Computed values

Task: estimate the ωB97M-V//ωB97X-D3(BJ) result for gaseous Sn(dmamp) (name: (1-dimethylamino-2-methyl-2-propoxo)tin).
Answer: Sn 5p component of the MO hosting the attached electron after anion rearrangement 92 %, O 2p component of the MO hosting the attached electron after anion rearrangement 6 % and root-mean-square radius of the orbital occupied by the excess electron in the rearranged anion 2.2 angstrom

Q: What does ωB97M-V//ωB97X-D3(BJ) give for gaseous Sn(dmamp)2 (name: bis(1-dimethylamino-2-methyl-2-propoxo)tin) (remark: the ion is at best metastable)?
A: The Sn 5p component of the MO hosting the attached electron after anion rearrangement is 88 %, the O 2p component of the MO hosting the attached electron after anion rearrangement is 8 % and the root-mean-square radius of the orbital occupied by the excess electron in the rearranged anion is 2.2 angstrom.